Calculated properties

Formula  Space group  Method  Magnetization M [μB per atom]
RbCuUSe3  Cmcm  r²SCAN+rVV10  0.3